Relaxed structures from a DFT study of Mn on Ga's site at the Ga core of the Frank partial of vacancy type in GaAs (F-43m)

They can include metastable forms and reference structures, such as a clean host or a free molecule. Learned potentials proposed many of the starting structures, and made any amorphous part.

The defect in the dipole's cell (As308Ga307Mn, charge -1, net moment 5 μB), relaxed in r2SCAN:
616
Lattice="21.3215 -21.2769 -1.8854 20.0624 21.2769 1.9412 0 0 16.0337" pbc="T T T"
Ga 26.289 -11.033 0.028
As 26.296 -8.577 0.032
Ga 28.547 -7.614 0.014
As 33.069 -7.456 0.025
Ga 7.865 -6.638 0.044
Ga 35.273 -6.265 0.05
As 28.546 -5.212 0.039
Ga 24.019 -4.535 0.038
As 7.915 -4.168 0.032
As 35.282 -3.739 0.046
Ga 10.279 -3.615 -0.032
Ga 3.353 -2.954 0.03
As 24.09 -2.102 0.032
Ga 29.56 -1.723 -0.005
Ga 26.35 -1.21 0.035
As 3.495 -0.469 0.042
As 37.706 -0.357 0.048
As 19.102 -18.343 0.091
Ga 21.488 -17.578 0.093
As 21.581 -15.115 0.073
Ga 23.938 -14.334 0.06
Ga 16.941 -14.102 0.077
As 23.97 -11.872 0.05
As 17 -11.636 0.07
Ga 19.346 -10.947 0.065
Ga 12.428 -10.403 0.077
As 19.381 -8.497 0.062
As 12.445 -7.947 0.089
Ga 21.704 -7.748 0.052
Ga 14.814 -7.39 0.059
As 21.715 -5.305 0.051
As 14.848 -4.958 0.061
Ga 17.194 -4.328 0.067
Ga 30.595 -3.871 0.075
Ga 37.637 -2.854 0.054
As 17.244 -1.91 0.09
Ga 19.56 -1.175 0.066
Ga 12.704 -0.594 0.095
Ga 14.958 2.113 0.216
As 12.601 1.737 0.873
Ga 9.474 7.57 1.784
As 7.359 6.186 1.938
As 14.096 7.649 1.922
As 9.533 10.028 1.872
As 16.309 11.022 1.948
Ga 11.686 11.334 1.908
Ga 27.459 -14.287 2.035
As 27.474 -11.787 2.04
Ga 29.691 -10.627 2.016
As 29.77 -8.169 2.035
Ga 25.155 -7.76 2.04
Ga 31.909 -6.802 2.048
As 25.158 -5.312 2.041
Ga 27.421 -4.385 2.028
As 4.504 -3.832 2.032
Ga 6.894 -3.164 2.034
As 27.724 -1.954 2.035
Ga 22.994 -1.249 2.044
As 7.172 -0.65 2.023
As 34.062 -0.314 2.041
Ga 4.811 0.32 2.021
Ga 31.862 0.982 2.022
As 22.99 1.18 2.045
Ga 25.3 1.953 2.034
As 4.967 2.822 2.01
As 32.15 3.47 2.021
Ga 7.374 3.611 2.017
Ga 34.533 4.026 2.023
As 25.299 4.362 2.025
As 18.539 4.522 2.044
Ga 27.646 4.923 2.019
Ga 20.829 5.3 2.025
As 34.648 6.515 2.012
As 27.722 7.359 2.005
As 20.846 7.741 1.993
Ga 30.1 7.863 2.007
Ga 23.159 8.482 1.997
Ga 16.34 8.58 1.962
As 30.122 10.322 1.999
As 23.186 10.926 1.983
Ga 25.526 11.606 1.989
Ga 18.614 11.864 1.964
As 25.562 14.055 1.978
As 18.638 14.321 1.954
Ga 20.977 15.105 1.965
As 21.045 17.566 1.958
As 22.677 -18.406 2.102
Ga 17.931 -17.493 2.094
As 25.117 -15.146 2.067
As 18.059 -15.013 2.081
Ga 20.42 -14.276 2.078
As 20.479 -11.813 2.068
As 13.545 -11.337 2.071
Ga 22.815 -11.04 2.056
Ga 15.897 -10.716 2.074
As 22.844 -8.584 2.053
As 15.923 -8.266 2.074
As 8.958 -7.565 2.055
Ga 18.271 -7.621 2.067
Ga 11.308 -6.962 2.064
As 18.298 -5.185 2.071
As 11.324 -4.478 2.07
Ga 20.614 -4.452 2.058
As 31.92 -4.304 2.061
Ga 13.734 -4.114 2.067
Ga 34.066 -2.946 2.052
As 20.685 -2.016 2.062
As 13.706 -1.719 2.076
Ga 16.084 -1.077 2.081
Ga 38.947 0.453 2.05
As 16.259 1.314 2.093
Ga 18.527 2.091 2.062
Ga 13.997 5.256 2.125
As 11.571 4.743 2.534
As 12.747 1.498 3.387
As 10.85 6.88 3.66
Ga 12.899 8.273 3.902
As 12.894 10.704 3.918
As 15.152 14.245 3.94
As 17.506 17.597 3.946
As 19.967 20.877 3.948
Ga 26.277 -11.035 4.045
As 26.286 -8.578 4.047
As 12.448 -7.936 4.045
Ga 28.521 -7.582 4.027
As 33.093 -7.496 4.042
As 28.51 -5.187 4.037
Ga 24.02 -4.541 4.049
Ga 30.565 -3.874 4.041
As 35.298 -3.744 4.049
Ga 3.353 -2.957 4.029
Ga 29.523 -1.705 4.015
Ga 26.369 -1.243 4.043
As 3.5 -0.473 4
Ga 1.159 0.398 3.996
As 30.531 0.49 4.037
Ga 35.354 0.508 4.036
As 26.395 1.143 4.049
Ga 15.045 2.109 4.029
As 8.554 2.615 4.045
As 35.612 3.043 4.032
Ga 3.746 3.654 3.996
As 28.732 4.112 4.044
As 21.915 4.452 4.038
Ga 31.119 4.473 4.038
Ga 24.222 5.194 4.043
Ga 17.435 5.344 4.046
As 31.207 6.934 4.017
Ga 33.57 7.479 4.019
As 24.27 7.625 4.002
As 17.44 7.777 3.987
Ga 26.611 8.275 3.988
Ga 19.736 8.584 3.998
As 26.641 10.711 3.987
As 19.749 11.034 3.975
Ga 29.015 11.251 4
Ga 15.132 11.767 3.951
Ga 22.074 11.799 3.984
As 22.119 14.256 3.973
Ga 24.472 14.971 3.983
Ga 17.467 15.128 3.955
Ga 19.872 18.4 3.956
As 19.103 -18.344 4.102
Ga 21.489 -17.582 4.107
As 21.579 -15.119 4.085
Ga 23.935 -14.339 4.075
Ga 16.94 -14.107 4.082
As 23.962 -11.875 4.063
As 17 -11.642 4.075
Ga 19.346 -10.949 4.072
Ga 12.435 -10.392 4.06
As 19.382 -8.499 4.07
Ga 21.706 -7.752 4.06
Ga 14.813 -7.37 4.085
Ga 7.857 -6.634 4.059
Ga 35.283 -6.272 4.057
As 21.716 -5.309 4.061
As 14.84 -4.933 4.094
Ga 17.192 -4.325 4.077
As 7.899 -4.161 4.063
Ga 37.646 -2.853 4.063
As 24.097 -2.109 4.054
As 17.244 -1.906 4.067
Ga 19.559 -1.167 4.056
Ga 12.708 -0.787 4.135
As 37.709 -0.356 4.053
Ga 8.246 0.114 4.148
As 19.563 1.264 4.092
Ga 21.865 2.016 4.051
As 15.172 4.502 4.087
Ga 10.268 -3.64 4.176
Ga 11.029 3.092 4.251
As 10.351 -1.221 4.816
Ga 28.61 1.819 4.803
Ga 9.56 7.324 5.786
As 9.603 9.866 5.831
As 7.347 6.147 5.901
As 13.994 7.522 5.939
Ga 11.695 11.293 5.925
Ga 27.493 -14.308 6.048
As 27.49 -11.803 6.037
Ga 29.721 -10.671 5.955
As 29.783 -8.199 6
Ga 31.908 -6.8 6.03
Ga 27.42 -4.377 6.044
As 31.92 -4.3 6.023
As 4.468 -3.847 6.042
Ga 34.081 -2.963 6.049
As 27.741 -1.949 6.039
As 34.123 -0.345 6.048
Ga 4.663 0.341 6.03
Ga 31.924 0.861 6.043
Ga 25.225 1.912 6.044
As 4.95 2.823 6
As 32.148 3.406 6.03
Ga 7.374 3.602 6.018
Ga 34.519 4.017 6.034
As 25.339 4.344 6.028
Ga 27.671 5.056 6.027
Ga 20.812 5.289 6.044
As 34.645 6.507 6.026
As 27.709 7.456 6.012
As 20.858 7.733 5.999
Ga 30.104 7.882 6.015
Ga 16.251 8.513 5.981
Ga 23.169 8.483 6.004
As 30.13 10.337 6.007
As 23.187 10.926 5.989
As 16.283 10.976 5.962
Ga 25.532 11.587 5.996
Ga 18.592 11.842 5.975
As 25.561 14.041 5.99
As 18.627 14.305 5.964
Ga 20.968 15.097 5.973
As 21.042 17.56 5.963
As 22.688 -18.405 6.115
Ga 17.928 -17.491 6.102
As 25.135 -15.146 6.075
As 18.056 -15.011 6.09
Ga 20.416 -14.275 6.086
As 20.477 -11.812 6.078
As 13.535 -11.316 6.077
Ga 22.812 -11.038 6.067
Ga 15.896 -10.729 6.079
As 22.843 -8.581 6.065
As 15.925 -8.284 6.077
Ga 25.153 -7.755 6.052
As 8.972 -7.571 6.061
Ga 18.269 -7.626 6.075
Ga 11.357 -7.09 6.077
As 25.158 -5.307 6.055
As 18.294 -5.192 6.077
As 11.41 -4.662 6.083
Ga 20.609 -4.458 6.067
Ga 13.746 -4.011 6.101
Ga 6.835 -3.165 6.064
As 20.657 -2.024 6.068
As 13.855 -1.567 6.142
Ga 22.971 -1.26 6.06
Ga 16.205 -1.034 6.088
As 6.922 -0.634 6.084
Ga 38.955 0.451 6.06
As 22.944 1.168 6.054
As 16.06 1.368 6.135
Ga 18.395 2.107 6.083
As 18.51 4.534 6.071
Ga 13.901 5.073 6.074
As 12.108 3.433 6.386
As 10.381 -1.185 7.342
Ga 28.609 1.817 7.278
As 10.705 6.861 7.845
Ga 12.833 8.196 7.94
As 12.878 10.655 7.941
Ga 26.289 -11.033 8.045
As 26.296 -8.577 8.05
Ga 28.548 -7.615 8.017
As 28.547 -5.213 8.02
As 7.915 -4.168 8.049
Ga 30.596 -3.872 8.009
Ga 10.279 -3.615 7.985
Ga 3.353 -2.954 8.048
Ga 26.349 -1.211 8.022
Ga 8.332 0.21 7.964
Ga 1.157 0.399 8.036
As 30.53 0.485 8.039
As 26.391 1.168 8.044
As 8.584 2.823 8.046
As 35.612 3.04 8.039
Ga 3.766 3.655 8.005
As 28.733 4.118 8.014
As 21.925 4.447 8.042
Ga 31.12 4.476 8.018
Ga 24.228 5.192 8.017
As 31.207 6.937 8.018
Ga 33.567 7.494 8.024
As 24.268 7.624 8.012
As 17.449 7.777 7.982
Ga 26.609 8.275 8.032
Ga 19.743 8.582 7.993
As 26.637 10.709 8.011
As 19.749 11.03 7.981
Ga 29.009 11.249 8.01
Ga 15.112 11.753 7.959
Ga 22.073 11.794 7.991
As 15.145 14.239 7.955
As 22.11 14.249 7.981
Ga 24.459 14.96 7.987
Ga 17.464 15.126 7.965
As 17.507 17.598 7.958
Ga 19.878 18.402 7.966
As 19.992 20.881 7.957
As 19.101 -18.343 8.108
Ga 21.487 -17.578 8.11
As 21.581 -15.115 8.089
Ga 23.938 -14.334 8.077
Ga 16.942 -14.101 8.094
As 23.97 -11.872 8.067
As 17.001 -11.636 8.087
Ga 19.346 -10.946 8.082
Ga 12.429 -10.402 8.094
As 19.382 -8.497 8.079
As 12.445 -7.947 8.106
Ga 21.704 -7.748 8.07
As 33.069 -7.456 8.055
Ga 14.814 -7.389 8.076
Ga 7.865 -6.638 8.06
Ga 35.273 -6.265 8.07
As 21.715 -5.305 8.072
As 14.848 -4.958 8.078
Ga 24.019 -4.535 8.061
Ga 17.195 -4.328 8.084
As 35.282 -3.739 8.07
Ga 37.637 -2.854 8.073
As 24.089 -2.101 8.064
As 17.245 -1.909 8.105
Ga 29.556 -1.727 8.088
Ga 19.561 -1.174 8.088
Ga 12.703 -0.595 8.112
As 3.495 -0.469 8.059
As 37.706 -0.357 8.066
Ga 35.35 0.506 8.063
As 19.573 1.257 8.055
Ga 21.876 2.009 8.068
As 15.114 4.518 8.118
Ga 17.391 5.346 8.081
Ga 14.96 2.114 8.234
Ga 10.732 4.357 8.162
As 12.603 1.736 8.886
Ga 9.473 7.571 9.806
As 27.797 -1.947 9.935
As 14.096 7.649 9.943
As 9.533 10.028 9.895
Ga 11.686 11.334 9.933
Ga 29.687 -10.614 10.034
Ga 27.437 -4.375 10.013
As 4.505 -3.833 10.05
As 7.171 -0.65 10.04
Ga 4.811 0.32 10.038
As 4.966 2.821 10.027
As 32.152 3.474 10.039
Ga 7.374 3.61 10.035
Ga 34.534 4.028 10.04
As 25.299 4.364 10.038
Ga 27.643 4.93 10.037
Ga 20.831 5.3 10.045
As 7.359 6.186 9.956
As 34.649 6.517 10.03
As 27.723 7.365 10.019
As 20.847 7.741 10.01
Ga 30.101 7.865 10.024
Ga 23.161 8.481 10.014
Ga 16.341 8.58 9.981
As 30.123 10.324 10.015
As 23.187 10.926 9.999
As 16.309 11.022 9.968
Ga 25.527 11.606 10.005
Ga 18.614 11.864 9.982
As 25.562 14.055 9.994
As 18.638 14.321 9.973
Ga 20.977 15.105 9.984
As 21.045 17.565 9.977
As 22.677 -18.405 10.119
Ga 17.93 -17.492 10.111
As 25.117 -15.144 10.084
As 18.06 -15.012 10.097
Ga 20.421 -14.275 10.094
Ga 27.458 -14.284 10.052
As 20.48 -11.811 10.085
As 27.474 -11.782 10.058
As 13.547 -11.333 10.087
Ga 22.817 -11.037 10.073
Ga 15.899 -10.714 10.091
As 22.848 -8.581 10.07
As 15.923 -8.264 10.091
As 29.76 -8.152 10.051
Ga 25.157 -7.745 10.056
As 8.958 -7.565 10.072
Ga 18.271 -7.621 10.085
Ga 11.308 -6.962 10.081
Ga 31.89 -6.77 10.061
As 25.163 -5.296 10.064
As 18.298 -5.185 10.088
As 11.324 -4.478 10.087
Ga 20.613 -4.45 10.08
As 31.877 -4.264 10.058
Ga 13.734 -4.114 10.084
Ga 6.894 -3.164 10.051
Ga 34.045 -2.942 10.065
As 20.688 -2.015 10.077
As 13.706 -1.719 10.092
Ga 23.003 -1.261 10.102
Ga 16.085 -1.078 10.098
As 34.056 -0.31 10.059
Ga 38.946 0.453 10.069
Ga 31.853 0.988 10.053
As 23.003 1.173 10.066
As 16.26 1.314 10.11
Ga 25.319 1.954 10.094
Ga 18.529 2.09 10.081
As 18.541 4.521 10.061
Ga 13.998 5.256 10.145
As 11.572 4.744 10.554
As 12.747 1.498 11.402
As 10.85 6.881 11.68
Ga 12.899 8.276 11.923
As 12.893 10.708 11.942
Ga 28.512 -7.555 12.044
Ga 3.353 -2.957 12.045
Ga 29.453 -1.66 12.036
As 3.5 -0.473 12.017
Ga 1.159 0.398 12.013
Ga 15.045 2.108 12.046
As 35.612 3.044 12.049
Ga 3.746 3.655 12.013
As 31.211 6.942 12.034
Ga 33.573 7.483 12.036
As 24.271 7.625 12.019
As 17.442 7.777 12.005
Ga 26.611 8.277 12.004
Ga 19.738 8.584 12.015
As 26.641 10.712 12.003
As 19.75 11.033 11.993
Ga 29.015 11.251 12.017
Ga 15.132 11.769 11.97
Ga 22.076 11.798 12.001
As 15.149 14.247 11.962
As 22.12 14.255 11.99
Ga 24.473 14.971 12
Ga 17.466 15.128 11.974
As 17.503 17.597 11.966
Ga 19.87 18.4 11.975
As 19.966 20.877 11.966
As 19.103 -18.344 12.119
Ga 21.489 -17.581 12.124
As 21.579 -15.117 12.102
Ga 23.935 -14.336 12.092
Ga 16.94 -14.108 12.099
As 23.963 -11.871 12.08
As 16.999 -11.643 12.092
Ga 19.345 -10.951 12.089
Ga 26.276 -11.027 12.062
Ga 12.435 -10.39 12.077
As 26.284 -8.568 12.064
As 19.379 -8.504 12.087
As 12.448 -7.935 12.062
Ga 21.702 -7.758 12.077
As 33.074 -7.468 12.059
Ga 14.813 -7.369 12.101
Ga 7.858 -6.635 12.076
Ga 35.273 -6.264 12.074
As 21.711 -5.321 12.078
As 28.499 -5.156 12.054
As 14.839 -4.933 12.111
Ga 23.999 -4.51 12.066
Ga 17.192 -4.325 12.093
As 7.9 -4.161 12.08
Ga 30.537 -3.817 12.057
As 35.28 -3.738 12.066
Ga 37.634 -2.852 12.08
As 24.146 -2.103 12.073
As 17.246 -1.906 12.083
Mn 26.508 -1.356 12.056
Ga 19.562 -1.17 12.073
As 37.705 -0.355 12.07
As 30.508 0.516 12.058
Ga 35.349 0.509 12.053
As 26.386 1.087 12.07
As 19.567 1.262 12.109
Ga 21.873 2.011 12.066
As 8.553 2.615 12.062
As 28.737 4.135 12.059
As 21.918 4.449 12.054
As 15.174 4.501 12.105
Ga 31.122 4.482 12.054
Ga 24.226 5.193 12.06
Ga 17.436 5.343 12.063
Ga 10.269 -3.64 12.193
Ga 12.709 -0.787 12.151
Ga 8.246 0.114 12.165
Ga 11.028 3.09 12.267
As 10.351 -1.221 12.832
Ga 28.566 1.845 12.797
Ga 9.559 7.33 13.804
As 9.599 9.877 13.849
As 7.347 6.15 13.918
Ga 11.687 11.313 13.942
Ga 29.717 -10.658 13.972
As 29.773 -8.181 14.017
Ga 31.888 -6.767 14.05
Ga 22.978 -1.275 14.037
Ga 4.664 0.341 14.047
Ga 25.235 1.907 14.029
As 4.95 2.824 14.016
As 32.148 3.413 14.046
Ga 7.374 3.603 14.034
As 25.338 4.342 14.048
Ga 27.666 5.063 14.043
As 34.646 6.509 14.043
As 13.996 7.521 13.956
As 27.708 7.462 14.03
As 20.859 7.733 14.016
Ga 30.104 7.884 14.032
Ga 16.252 8.513 13.998
Ga 23.17 8.482 14.021
As 30.131 10.338 14.024
As 23.188 10.924 14.007
As 16.285 10.976 13.979
Ga 25.532 11.586 14.014
Ga 18.593 11.842 13.992
As 25.562 14.04 14.007
As 18.628 14.305 13.981
Ga 20.969 15.097 13.989
As 21.043 17.56 13.979
As 22.688 -18.404 14.131
Ga 17.928 -17.491 14.119
As 25.135 -15.145 14.092
As 18.057 -15.01 14.107
Ga 20.417 -14.274 14.103
Ga 27.492 -14.304 14.064
As 20.478 -11.811 14.095
As 27.489 -11.798 14.052
As 13.535 -11.315 14.095
Ga 22.813 -11.035 14.085
Ga 15.896 -10.729 14.096
As 22.846 -8.578 14.082
As 15.924 -8.285 14.093
Ga 25.155 -7.74 14.07
As 8.972 -7.571 14.078
Ga 18.268 -7.627 14.091
Ga 11.357 -7.09 14.094
As 25.162 -5.292 14.066
As 18.292 -5.193 14.094
As 11.41 -4.662 14.101
Ga 20.607 -4.458 14.079
Ga 27.434 -4.365 14.091
As 31.877 -4.258 14.059
Ga 13.746 -4.011 14.117
As 4.469 -3.847 14.058
Ga 6.836 -3.165 14.081
Ga 34.06 -2.958 14.069
As 20.658 -2.025 14.086
Ga 16.206 -1.035 14.104
As 6.922 -0.634 14.101
As 34.115 -0.34 14.064
Ga 38.954 0.451 14.076
Ga 31.915 0.87 14.051
As 22.95 1.159 14.067
Ga 18.395 2.105 14.095
Ga 34.518 4.019 14.051
As 18.512 4.532 14.087
Ga 13.899 5.072 14.09
Ga 20.814 5.288 14.058
As 27.814 -1.94 14.169
As 13.855 -1.567 14.159
As 16.06 1.367 14.151
As 12.109 3.427 14.4
Ga 28.61 1.824 15.275
As 10.382 -1.184 15.359
As 10.705 6.859 15.859
Ga 8.333 0.21 15.98
As 26.392 1.168 16.049
Ga 3.766 3.656 16.022
As 28.731 4.12 16.028
Ga 31.118 4.478 16.035
Ga 24.228 5.191 16.032
As 31.207 6.938 16.035
Ga 33.567 7.494 16.041
As 24.268 7.624 16.032
As 17.449 7.776 15.998
Ga 12.833 8.198 15.952
Ga 19.744 8.581 16.009
As 12.876 10.659 15.95
As 26.637 10.709 16.03
As 19.75 11.03 15.997
Ga 29.009 11.249 16.027
Ga 15.112 11.755 15.973
Ga 22.074 11.793 16.007
As 15.143 14.241 15.967
As 22.111 14.248 15.997
Ga 24.46 14.96 16.004
Ga 17.462 15.126 15.98
As 17.505 17.598 15.972
Ga 19.876 18.403 15.982
As 19.991 20.881 15.973
Ga 1.158 0.4 16.052
As 30.526 0.49 16.052
Ga 35.35 0.506 16.076
As 19.571 1.257 16.071
Ga 21.873 2.009 16.066
As 8.584 2.824 16.062
As 35.611 3.041 16.055
As 21.924 4.447 16.058
As 15.114 4.516 16.133
Ga 17.391 5.345 16.095
Ga 26.608 8.274 16.051
Ga 10.731 4.353 16.174
